DFT results

* orthorhombic LiMnO2: r2SCAN+U net magnetic moment 0.0 μB per atom
* monoclinic Ca2Ir2Si2B [C2/m]: r2SCAN net magnetic moment 0.0 μB per atom
* orthorhombic BiMoO4 (bismuth molybdenum oxide) [Pna2_1]: HSE06 net magnetic moment 0.2 μB per atom
* triclinic K3Ge3N5 [P-1]: r2SCAN net magnetic moment 0.0 μB per atom
* rhombohedral CsLaTe2 (cesium lanthanum telluride) [R-3m]: r2SCAN+rVV10 net magnetic moment 0.0 μB per atom
* cubic NaCu6ScO8 (sodium copper scandium oxide) [Pm-3]: r2SCAN+U net magnetic moment 0.0 μB per atom
* rhombohedral CaZr(BO3)2 [R-3]: r2SCAN net magnetic moment 0.0 μB per atom
* monoclinic LiVO3 [C2/c]: r2SCAN+U net magnetic moment 0.0 μB per atom
* tetragonal ordered ZnTe0.25Se0.75 [I-42m]: r2SCAN+rVV10 net magnetic moment 0.0 μB per atom
* ilmenite-type MgMnO3: r2SCAN net magnetic moment 0.0 μB per atom
* monoclinic Sc5GeTe5 [C2/m]: r2SCAN net magnetic moment 0.0 μB per atom
* orthorhombic Sr(N3)2 [Fddd]: r2SCAN+rVV10 net magnetic moment 0.0 μB per atom
* cubic Pt-Be compound PtBe [Pm-3m]: r2SCAN net magnetic moment 0.0 μB per atom
* orthorhombic AuGe4 (gold germanide) [Ccce]: r2SCAN net magnetic moment 0.0 μB per atom
* Na3MoO4 [Pmn21]: r2SCAN+U+rVV10 net magnetic moment 0.0 μB per atom
* Y2Fe2Ni15 [R-3m]: r2SCAN net magnetic moment 0.7 μB per atom